Computed values

C4H7N8NaO3 (#2); r2SCAN+rVV10; E_f: -0.40 eV per atom
PbHg4Li5 (#123); r²SCAN; E_f: -0.36 eV per atom
Ca3C3Se (#65); r²SCAN; E_f: -0.73 eV per atom
CeAcB12 (P4/mmm); r²SCAN; E_f: -0.60 eV per atom
Au5Zn (C2/m); r²SCAN; E_f: -0.08 eV per atom
BaSiO3 (#15); r²SCAN; E_f: -3.24 eV per atom [measured: BaSiO3 (P212121): formation enthalpy -1618 kJ/mol (298 K)]
TcCsF8 (#129); r²SCAN; E_f: -2.24 eV per atom
NpSr2Rb3Te6 (#12); r2SCAN+rVV10; E_f: -1.44 eV per atom
AlLi3As2 (#72); r²SCAN; E_f: -0.76 eV per atom
AgCe2Cs3Se6 (#12); r2SCAN+rVV10; E_f: -1.52 eV per atom
PdLuNaO3 (#12); r²SCAN; E_f: -2.15 eV per atom
CaTiS3O12 (#161); r²SCAN; E_f: -2.06 eV per atom
Al2ZnPd4Ca (#166); r²SCAN; E_f: -0.74 eV per atom
HgSrAs2O7 (#2); r²SCAN; E_f: -1.66 eV per atom
BaH2Cl4 (#70); r2SCAN+rVV10; E_f: -1.60 eV per atom
SrRhIrGa2 (P4/nmm); r²SCAN; E_f: -0.69 eV per atom
RhTi3C (#74); r²SCAN; E_f: -0.75 eV per atom
TlLi2 (#63); r²SCAN; E_f: -0.28 eV per atom
InNi5Ce (#194); r²SCAN; E_f: -0.31 eV per atom
MnSrF6 (#225); r2SCAN+U; E_f: -3.21 eV per atom
AlRu2YC (#63); r²SCAN; E_f: -0.49 eV per atom
Sc4GeSbTe2 (#10); r²SCAN; E_f: -1.22 eV per atom
Ga2Te2BrCl (#8); r2SCAN+rVV10; E_f: -0.72 eV per atom
Mg5Ir2Cu (Pbam); r²SCAN; E_f: -0.22 eV per atom